Computed values

1. MgCp2 adsorbed on bare GaN(10-10), associative (non-dissociative) adsorption at 1.01 nm⁻²: r2SCAN+rVV10 (remark: partly dissociated, with a bond stretched by over 18%) shortest bond from adsorbate C to surface Ga 2.21 Å, shortest bond from adsorbate Mg to surface N 2.09 Å, largest change in Mg-C bond length on adsorption 1.600 Å, largest change in C-C bond length on adsorption -0.028 Å, largest change in C-H bond length on adsorption 0.019 Å